{"formula": "ZrAgAu6", "sg": "C2/m", "xc": "r2SCAN meta-GGA", "remark": "metallic, and in good metals electrons carry most of the heat", "bulk over shear modulus": 4.44, "longitudinal sound speed [km/s]": 3.44, "transverse sound speed [km/s]": 1.43, "mean sound speed [km/s]": 1.62, "Debye temperature [K]": 184, "minimum lattice thermal conductivity [W/(m K)]": 0.51}
{"formula": "La5SnTe4", "sg": "I4/m", "xc": "r²SCAN+rVV10", "mean Bader basin volume (La) [Å³]": 24.9, "mean Bader basin volume (Sn) [Å³]": 45.0, "mean Bader basin volume (Te) [Å³]": 43.1}
{"formula": "Cs3LaTe2O9", "sg": "P63/mmc", "xc": "r2SCAN meta-GGA", "nearest neighbours (Te–O) [Å]": 1.89, "nearest neighbours (La–O) [Å]": 2.43, "nearest neighbours (Cs–O) [Å]": 3.10}
{"formula": "Cs2NaVBr6", "sg": "Fm-3m", "xc": "HSE06 hybrid DFT", "calculated band gap [eV]": 2.63}
{"formula": "C6H8N2NiO4S", "sg": "Cmcm", "xc": "r²SCAN+rVV10", "log moment slope with log volume": -0.05, "hydrostatic bulk modulus [GPa]": 35.0}
{"formula": "Cs2KCd2Cl7", "sg": "I4/mmm", "xc": "r²SCAN+SOC", "valence spin splitting [meV]": 0.00, "valence spin splitting coefficient α [eV Å]": 0.00, "conduction spin splitting [meV]": 0.00, "conduction spin splitting coefficient α [eV Å]": 0.00}
{"formula": "Ca3Zn8", "sg": "Immm", "xc": "r2SCAN meta-GGA", "colour CIELAB (L*)": 90, "colour CIELAB (a*)": 0.00, "colour CIELAB (b*)": 8, "colour CIELAB (C*)": 8}
{"formula": "CsHoZnSe3", "sg": "Cmcm", "xc": "r²SCAN+rVV10", "remark": "4f levels left out", "energy above hull [meV/atom]": 0.0, "density [g/cm³]": 5.67, "measured": "density 5.604 g/cm³ (orthorhombic, 153 K, X-ray density from lattice parameters)"}
{"formula": "YPt2Al4", "sg": "Pnma", "xc": "r2SCAN meta-GGA", "states at Fermi level with spin-orbit coupling [per eV per atom]": 0.37, "cohesive energy with spin-orbit coupling [eV/atom]": 5.14}
{"formula": "La2SiO5", "sg": "C2/c", "xc": "r2SCAN meta-GGA", "r2SCAN gap without the coupling [eV]": 5.13, "measured": "La2SiO5 (P21/c): optical gap 4.94 eV (undoped, indirect Tauc plot, diffuse reflectance)"}
{"formula": "Hf3Ag", "sg": "Pm-3n", "xc": "r2SCAN meta-GGA", "unscreened plasma energy of free electrons [eV]": 4.05, "lowest plasmon [eV]": 15.63, "plasmonic quality −ε1/ε2 at 633 nm": 0.46, "sunlight absorbed by an opaque piece [%]": 35, "daylight through a 10 nm film [%]": 19, "mean interband ε2 from 800 to 2500 nm": 40}
{"formula": "TlIF6", "sg": "R-3m", "xc": "r2SCAN meta-GGA", "electron effective mass [electron masses]": 1.20}